According to r²SCAN+rVV10, a free-standing (011) film of 8 cation layers cut from monoclinic (P21/c) Hf0.5Zr0.5O2 (Hf and Zr in alternate planes, with 5 H2O taken up on each face per 38 Å² cell) (remark: not checked against measurements; some molecules are loosely bound and turn easily; sensitive to the arrangement of H; the k-mesh can miss a band edge) has an ionisation potential averaged over the two faces of 5.87 eV, an electron affinity E_vac − EC (avg. of both sides) of 1.46 eV and a calculated electronic band gap (counting any surface states) of 4.4 eV. At the r2SCAN meta-GGA level, an O atom (bonded to 3 Ga; 3.05 Å from the defect) at interstitial H (charge +1; as a hydroxyl; nearest metals Zn at 2.4 Å, Ga at 2.6 Å, Ga at 2.6 Å, Zn at 2.8 Å and Zn at 2.8 Å) in Ga-Zn-O in the amorphous phase (Ga:Zn at. ratio 5:1) (remark: not checked against measurements; a learned potential made the glass; without the cell's charged background, about 0.2 eV higher per unit of positive charge; with the core hole its sign may differ) shows an initial-state O 1s core-level binding energy shift relative to the O average in the defect-free film of -0.08 eV and a ΔEB(O 1s, initial state) with respect to the same site in the defect-free cell of 0.16 eV. At the r²SCAN on r²SCAN+rVV10 geometries level, intact adsorbed hexafluorobutadiene on clean RuAl(110) slab (coverage 1.00 per nm²) (remark: at best metastable, as a reacted form is lower) shows a work function Φ of the adsorbate/substrate system of 5.48 eV. According to r²SCAN ΔSCF on r²SCAN+rVV10 geometries, an S atom (in CH3OS; bonded to O and C, and to 2 Mo of the surface) of reacted MeSO3H (split into CH3OS (on Mo), O (on Mo) and OH (on Mo)) on clean Mo(110) (coverage 0.89 per nm²) (remark: not checked against measurements; other products may be lower) has a core-level S 2p3/2 binding-energy shift (relative to S bonded to 3 O and C in gaseous MeSO3H, after adding the adsorbate-free surface's work function) of -5.85 eV, an initial-state part of the S 2p3/2 shift (relative to S bonded to 3 O and C in gaseous MeSO3H, after adding the adsorbate-free surface's work function) of -2.09 eV and a final-state (screening) part of the S 2p3/2 shift (relative to S bonded to 3 O and C in gaseous MeSO3H, after adding the adsorbate-free surface's work function) of -3.76 eV. According to r²SCAN+rVV10, one Kr atom in sp²-bonded a-BN (at one cell's bottleneck, in a ring of 7 B and 7 N atoms, centred 0.92 Å from the nearest atom of the undisturbed glass, closest contact Kr to B 1.93 Å) (remark: the glass is a bond-switching model; bonds of the glass change) has a distance covered in the barrier-crossing hop of 5.8 Å, a maximum net displacement of a glass atom in the jump over the barrier of 0.2 Å, an activation energy for that single hop out of the shallower well (coarser computational settings) of 3.30 eV and a hopping barrier for that one jump from its deeper minimum, using coarser settings of 3.72 eV. At the ωB97M-V//r²SCAN+rVV10 level, Pt(MeCp)Me3 adsorbed on bare Ge(100), with buckled dimers (p(2×2)) (coverage 0.78 per nm², intact) (remark: the same calculation in r2SCAN+rVV10 missed its lab check; partly dissociated, with a bond stretched by over 18%; at best metastable, as a reacted form is lower in r2SCAN+rVV10) shows an adsorption energy E_ads (negative = exothermic) of -1.57 eV. According to r2SCAN meta-GGA, a Ga atom (bonded to 5 O; 3.39 Å from the defect) at interstitial H (charge -1; as H on metal; nearest metals Ga at 1.7 Å, Zn at 1.7 Å, Ga at 3.0 Å, In at 3.3 Å and Ga at 3.4 Å) in amorphous InGaZnO4 (remark: not checked against measurements; a learned potential made the glass; the structure isn't a minimum in HSE06; usually not the lowest form at this charge; without the cell's charged background, about 0.2 eV higher per unit of positive charge; with the core hole its sign may differ) has an initial-state Ga 1s core-level binding energy shift relative to the Ga average in the defect-free film of -0.06 eV and a ΔEB(Ga 1s, initial state) with respect to the same site in the defect-free cell of -0.18 eV. According to PBEsol ΔSCF on r²SCAN+rVV10 geometries, an O atom (bonded to H and C, and to Zr of the surface; donating an H bond to O) of intact adsorbed EtOH on hydroxylated monoclinic ZrO2(-111), with 4.5 bridging OH per nm² (coverage 0.75 per nm²) (remark: its lab check passed, but had no case like this; a bond of the surface opens) has an O 1s core ionization energy (relative to the vacuum level of the surface with no adsorbate, calibrated using one experimental peak) of 537.24 eV and an O 1s core-level shift with respect to the substrate line of 2.41 eV. At the r²SCAN+rVV10 level, EtOH adsorbed on fluorinated rutile SnO2(110), with 4.7 terminal F and 4.7 bridging F per nm² (coverage 0.78 per nm², intact) shows a net atoms-in-molecules (Bader) charge on the adsorbate of 0.14 e and a ΔE_vac on adsorption of -1.01 eV. According to r²SCAN with HSE06 band edges, Pb incorporated on the Ga sublattice in gallium nitride (in the growth that favours it most, with chemical potentials relative to the elements of 0 eV for Pb and -0.27 eV for Ga) (remark: not checked against measurements) has a defect formation energy of the +1 charge state for EF at the valence band edge of 1.77 eV and a formation energy for EF in the middle of the band gap of 3.38 eV. According to ωB97M-V/SMD//B3LYP-D4 with 12 explicit outer waters, the ligand substitution [Hf(OH)2(H2O)6]²⁺ + H2O2 ⇄ [Hf(HO2)(OH)(H2O)5]²⁺ + 2 H2O in aqueous medium (ligand, in any protonation state: peroxide) (remark: not checked against measurements, and ωB97M-V/SMD's mean absolute error on binding constants is 1.8 log units) has a logarithm of the equilibrium constant (log_10 K) at 25 °C of 4.6 and a standard free energy of reaction (ΔG°_r, 25 °C) of -26.3 kJ/mol. At the rev-vdW-DF2 level, an ordered monolayer of the phosphonic acid C2H7O3P (R-PO(OH)2 → RPO3H* + H*, R = ethyl, H* on a surface anion) on adsorbate-free α-Al2O3(0001) (2.56 molecules per nm², 1 per cell) (remark: protons moved, so the layer isn't quite the equation's product; includes a rearrangement of the surface) shows a number of adsorbate–surface bonds averaged over the molecules of 3 per molecule and an average O–Al bond length (molecule–surface) of 1.82 Å. At the r²SCAN+rVV10 level, the reaction [C4H9O3P]H* + MoCl5 → [C4H9O3P]MoCl4* + HCl at a full inhibitor layer of butylphosphonic acid (bound by BuPO3H2 → PC4H10O3* + ½ H2; 5.6 per nm²), less one molecule per cell, on bare TiN(100) (1.78 nm² cell) (remark: not checked against measurements; other bonds change too; the separated products may be too high) shows an overall reaction energy, separated reactants to separated products of -1.23 eV. According to B2GP-PLYP-D3(BJ)//ωB97X-D3(BJ), the Mn(CO) + Cl⁻ channel of DEA to gaseous MnCl(CO) (remark: not checked against measurements; spin-contaminated; a ligand is only loosely held, with no true bond) has a thermochemical threshold at 0 K of 0.19 eV. According to ωB97M-V//ωB97X-D3(BJ), F⁺ elimination from LuF3⁺ in vacuum to yield LuF2 (remark: not checked against measurements) has an energy of dissociation at 0 K of 11.41 eV. According to DFT-LDA, wurtzite AlN with 4.17% B on the cation sublattice ((0001) film at 0% biaxial strain, one quasi-random Al46B2N48 cell) (remark: the same calculation in r2SCAN+rVV10 missed its lab check) has an ε∞,⊥ of 4.49 and a high-frequency relative permittivity ε∞ along c of 4.70. At the PBEsol ΔSCF on r²SCAN+rVV10 geometries level, a C atom (in C11H13Hf; bonded to 3 H and Hf) of the adsorbed product of the step O-H* + HfCp2Me2 → O-Hf(C5H5)2Me* + CH4 on (101) surface of α-cristobalite SiO2 with a single-silanol density of 4.9 nm⁻² (coverage 0.61 per nm²) (remark: not checked against measurements; the product may have lower forms) shows a core-level C 1s binding-energy shift (relative to C bonded to 3 H and Hf in gaseous HfCp2Me2) of 0.38 eV. According to r²SCAN-D4//ωB97X-D3(BJ), the dissociative attachment process e + CH3CF=CH2 → H⁻ + CH2CFCH2 in the gas phase (parent molecule: 2-fluoropropene) (remark: not checked against measurements) has a thermochemical threshold at 0 K of 2.84 eV. According to rev-vdW-DF2 with HSE06 band edges, B incorporated on the Ga sublattice in gallium antimonide (with the pure elements as reservoirs) (remark: an unsure finite-size correction; not checked against measurements) has a formation energy for EF in the middle of the band gap of 1.52 eV and a favoured charge state with the Fermi energy at the middle of the band gap of 0.00 e. According to rev-vdW-DF2, Ti(CH3C(CH2)CH3)I3 adsorbed on Al-terminated γ-TiAl(110) (remark: some starts fell apart, so it may be short-lived) has a d_min(Ti–Al), adsorbate Ti to surface Al of 2.72 Å, a shortest Ti_ads–Ti_surf distance of 2.76 Å, a d_min(C–Al), adsorbate C to surface Al of 2.10 Å, a d_min(I–Al), adsorbate I to surface Al of 2.71 Å, a Ti-C bond length of the adsorbed species of 2.48 Å and a max. C-C bond length (adsorbate) of 1.55 Å. At the r²SCAN+rVV10//rev-vdW-DF2 level, the reaction ScCpCl* → Sc(Cp)* + Cl* on Sc/Si-terminated ScSi(010) (axes c < a < b) (remark: this method puts whole depositions too far uphill; the program warned about an electronic state) shows a reaction energy with each species adsorbed separately of 0.78 eV. At the ωB97M-V//ωB97X-D3(BJ) level, the gas-phase dissociative electron attachment e⁻ + SiF3(dmp) → SiF2(dmp)⁻ (rearranged) + F (dmp: 3-dimethylaminopropyl) (remark: not checked against measurements) shows a thermochemical threshold at 0 K of 5.50 eV. At the PBEsol on HSE06 geometries level, interstitial H (charge +1; 4.5 Å into the 4H-SiC from the interface at the Si face (0001) of 4H-SiC; nearest its centre are H at 0.0 Å, C at 1.1 Å and Si at 1.8 Å) in a stack of nitrided 4H-SiC/SiO2 stack with (0001) and (000-1) interfaces (remark: atoms' shifts narrowly missed their lab check; one small model of the interface) shows a defect-induced initial-state ΔEB(Si 2p) for one atom at a distance of 2.5 Å from the defect center of 0.48 eV, a defect-induced initial-state ΔEB(C 1s) for one atom at a distance of 2.7 Å from the defect center of 0.56 eV, a defect-induced C 1s core-level binding energy shift (initial-state approximation, single atom at 2.8 Å from the defect centre, lower-valued of 2 groups there) of 0.41 eV, a defect-induced C 1s core-level binding energy shift (initial-state approximation, single atom at 2.8 Å from the defect centre, higher-valued of 2 groups there) of 0.50 eV, a defect-induced initial-state ΔEB(Si 2p) for one atom at a distance of 2.9 Å from the defect center of 0.77 eV and a defect-induced initial-state ΔEB(Si 2p) for one atom at a distance of 3.0 Å from the defect center of 0.42 eV. According to RPBE ΔSCF on r²SCAN+rVV10 geometries, the pristine (001) facet of β-phase Mo2N (remark: its lab check passed, but had no case like this) has a nitrogen 1s photoemission binding energy Eb of the bulk interior line, on a Fermi-referenced scale anchored to one measured line of 398.18 eV.